Simulation summary

aluminum substituted for scandium at the symmetrical Σ11 (113)[1-10] tilt boundary in Al3Sc with the L1_2 structure, on an Sc site 2.6 Å from the boundary plane, one antisite atom per 1.11 nm²; r2SCAN (remark: not checked against measurements); impurity segregation energy with respect to a substitutional lattice site in bulk Al3Sc (negative if bound) -0.07 eV